* Li2ZrHgCd2 (P4/mmm): linear response in r2SCAN electron-phonon coupling parameter λ_el-ph 0.49
* Nb2W (Cmme): linear response in PBEsol electron-phonon coupling parameter λ_el-ph 0.82
* BaRh2C (P4/mmm): linear response in PBEsol electron-phonon coupling parameter λ_el-ph 0.44
* ScPd3H (Pm-3m): linear response in PBEsol electron-phonon coupling parameter λ_el-ph 0.06
* Zr2CS MAX phase (P63/mmc): linear response in PBEsol electron-phonon coupling parameter λ_el-ph 0.14
* La7Lu (Fm-3m): linear response in PBEsol electron-phonon coupling parameter λ_el-ph 1.29
* YCo2BeSi (P4/mmm): linear response in PBEsol electron-phonon coupling parameter λ_el-ph 0.30
* Rh2CuH3 (P-3m1): linear response in PBEsol electron-phonon coupling parameter λ_el-ph 0.36
* LiSn (P2/m): linear response in PBEsol electron-phonon coupling parameter λ_el-ph 0.50
* epsilon-ZrH2 (I4/mmm): linear response in PBEsol electron-phonon coupling parameter λ_el-ph 0.19
* KYPt2As2 (P63/mmc): linear response in PBEsol electron-phonon coupling parameter λ_el-ph 1.03
* La3AlO (Pm-3m): linear response in PBEsol electron-phonon coupling parameter λ_el-ph 0.30
* LiAuSn (P63/mmc): linear response in PBEsol electron-phonon coupling parameter λ_el-ph 0.61
* Ba4AuHgSb2 (P4/mmm): linear response in PBEsol electron-phonon coupling parameter λ_el-ph 0.78
* PdAg3 (I4/mmm): linear response in PBEsol electron-phonon coupling parameter λ_el-ph 0.09
* La2Cu (Pnma): linear response in PBEsol electron-phonon coupling parameter λ_el-ph 0.95